r2SCAN+rVV10 gives a surface Al atom (bonded to 6 Ni and 4 Al, and to S of the adsorbate; level with the adsorbate-free surface's top heavy atom; one of 2 alike) beside adsorbed atomic S on clean (110) surface of NiAl (areal coverage of 1.08 per square nanometer) a shortest Al-Ni bond distance of 2.46 Å, a longest Al-Ni bond distance of 2.59 Å, a shortest Al-Al bond distance of 2.89 Å, a maximum Al–Al bond length of 2.95 Å and a r(Al_surf–S_ads) of 2.43 Å.